1. cubic boron nitride, magnesium on the boron site, charge +1, spin 1, about C3v symmetry, nucleus: B with 4 N at 1.56 to 1.57 Å, 2.77 Å from the atom with the most spin, mean of 3 alike: DD-PBE0 on HSE06 geometries (remark: probably depends on the cell's size) isotropic hyperfine parameter a for ¹¹B -2.23 MHz, b(¹¹B) (A∥ = a + 2b) 0.24 MHz, CQ(¹¹B) -0.11 MHz, Voronoi spin population of the atom -0.003 electrons